Computed values

Within r2SCAN, a (11-20)-oriented Ca2Cu3 surface (P-3m1, trigonal) (8.2 Å slab) is found to have a surface energy of 0.9 J/m2.
Within PET-OMat-S (machine-learned potential), a (001)-oriented Ba3SiO surface (Pnma, orthorhombic) (7.4 Å slab) is found to have a surface energy of 0.3 J/m2.
Within r2SCAN, the neutral O vacancy (V_O) (6-fold site) in Sr2MgRhO6 (I4/m, tetragonal) (30-atom supercell) (remark: not the ground state) is found to have a mean outward shift of the defect site's first shell of neighbours of 0.146 Å and a largest shift of a host atom of 0.245 Å.
Ag4CuIn (P4/mmm, tetragonal) was studied in PBEsol, where its formation energy equals 0.0 eV/atom.